{"compound": "Sr2CdPuO6", "space_group": "P2_1/c", "method": "DFT (r2SCAN)", "electron density-of-states effective mass [mₑ]": 8.0, "effective density of states in the conduction band at room temperature [per cm³]": 5.7e+20, "energy separation to the next conduction band of the same spin [eV]": 0.00, "effective hole mass [mₑ]": 11, "hole DOS effective mass [mₑ]": 9.3, "hole effective density of states (Nv) at room temperature [per cm³]": 7.1e+20}
{"compound": "CsNaNbCl6", "space_group": "P-31c", "method": "r2SCAN+rVV10", "electron density-of-states effective mass [mₑ]": 4.0, "effective density of states in the conduction band at room temperature [per cm³]": 2e+20, "energy separation to the next conduction band of the same spin [eV]": 0.00, "ΔE from CBM to opposite-spin CBM [eV]": 0.43, "effective hole mass [mₑ]": 9.2, "hole DOS effective mass [mₑ]": 4.3}
{"compound": "ZnIn2Te2Se2", "space_group": "C2", "method": "r2SCAN+rVV10", "electron density-of-states effective mass [mₑ]": 0.15, "effective density of states in the conduction band at room temperature [per cm³]": 1.5e+18, "energy difference between the first and second conduction bands [eV]": 0.88, "effective hole mass [mₑ]": 0.34, "hole DOS effective mass [mₑ]": 0.79, "hole effective density of states (Nv) at room temperature [per cm³]": 1.8e+19}
{"compound": "C11H9NO4", "space_group": "P2_1", "method": "r2SCAN+rVV10", "electron density-of-states effective mass [mₑ]": 9.8, "effective density of states in the conduction band at room temperature [per cm³]": 7.7e+20, "energy difference between the first and second conduction bands [eV]": 0.00, "effective hole mass [mₑ]": 7.5, "hole DOS effective mass [mₑ]": 10, "hole effective density of states (Nv) at room temperature [per cm³]": 8.3e+20}